Calculations on the (110) Li7BiS2 surface (space group I41md, no. 109) with r2SCAN+rVV10 yield a surface energy σ of 0.59 J m⁻².

Calculations on Eu3IrC4 (space group C2/m) with r2SCAN+rVV10 (remark: the magnetic order is undecided) yield a net magnetization of 2.65 μB/atom.

Calculations on GdRh3 (space group R-3m) with r2SCAN yield a G of 55 GPa and a Young's modulus (Y) of 149 GPa.

Calculations on Cd15ZnSe15S17 (space group R3) with r2SCAN yield a mass per unit volume of 5.31 g cm⁻³, an E_hull (compound itself excluded from the hull) of 86 meV/atom and a cohesion energy of 2.66 eV atom⁻¹.

With r2SCAN+rVV10, we obtain for KTaSe2 (space group P63/mmc, no. 194) a K0 of 70 GPa.

Calculations on the (0001) CdScO2 surface (space group R-3m, no. 166) with r2SCAN yield a WF of 4.74 eV.

Calculations on KSbF5 (space group P1) with DD-RSH-CAM with spin-orbit coupling yield a calculated lowest direct band-to-band transition energy minus band gap in DD-RSH-CAM of 0.06 eV.

Calculations on a (001)-oriented surface of V3O7 (trivanadium heptaoxide) (space group C2, no. 5) with r2SCAN yield a surface energy σ of 0.28 J m⁻².